First-principles data

[r²SCAN+U] aluminum tantalum molybdenum oxide Al3TaMo4O20 (P-1, no. 2): shear modulus = 30 GPa, Young's modulus = 74 GPa
[DFT-r2SCAN] CaIrIn4 (Pmma): density = 8.26 g/cm³, energy above competing phases = -17 meV/atom, cohesive energy = 3.60 eV/atom, states at Fermi level = 0.21 per eV per atom
[DFT-r2SCAN] Sc17Ti4Ta4C21 (P-1): shear modulus = 120 GPa, Young's modulus = 285 GPa
[a hydrogen-like model (on r²SCAN+rVV10's band mass)] HfNa2GeO5 (P21/c, no. 14), O-site F (remark: a hydrogen-like estimate): defect's deepest level by HSE06, from the nearer band edge = 0.04 eV, dopant donor level below the conduction-band bottom, by HSE06 = 0.04 eV